Simulation summary

ordered GeS0.25Se0.5Te0.25 (P2/m, monoclinic) by GGA-PBEsol → atomic volume 22.0 Å³/atom